First-principles data

| formula | system | functional | shortest Cl–Mo bond length between adsorbate and surface [Å] |
|---|---|---|---|
| Cl(ads) on Mo3Si(110) (Si termination, Mo precoverage 17.7 nm⁻²) | lateral cell area: 1.35 nm² | rev-vdW-DF2 | 2.47 |